Simulation summary

interstitial carbon close to the interface of SiO2 with the (1-100) face of 4H-SiC, within the a-SiO2 film, 5.1 Å away from interface no. 2, (1 O, 1 Si)-coordinated at net charge +2, (1 O, 2 Si)-coordinated at net charge -2 by HISS (remark: one site in one model; includes a wider rearrangement of the stack; the defect moves or rebonds away from this site; not converged with the cell's size; the same calculation in HSE06 missed its lab check) -> +2/0 trap level above the valence band edge of 4H-SiC 1.42 eV